Calculated properties

## Ba3SrAu4Sn4 (space group C2/m)
DFT (PBEsol) results
remark: doubtful: the cell and its end members may not have kept one structure
energy of mixing from BaAuSn and SrAuSn in the P63/mmc structure: 6.606 meV/atom

## BaSr3Au4Sn4 (space group C2/m)
r2SCAN meta-GGA results
remark: doubtful: it includes the strain energy of another functional's geometry
energy of mixing from BaAuSn and SrAuSn in the P63/mmc structure: 2.482 meV/atom